Simulation summary

At the r²SCAN+rVV10 level, MnO$_8$Sb$_2$V (space group No. 65) shows a N(E) within ~0.4 eV of E$_F$ of 0.241 states/eV per atom, a spin polarization P close to the Fermi level of 98.99 % and a largest local magnetic moment (spin contribution) of 3.840 μ_B. At the M08-HX level, the neutral Te vacancy (site 4 of 6) in BeCd$_3$Te$_6$Zn$_2$ (space group No. 1) (calculated in a cell of 24 atoms) shows a computed largest gap near E$_F$ of 3.693 eV and a computed electronic gap between occupied and empty levels of 3.693 eV.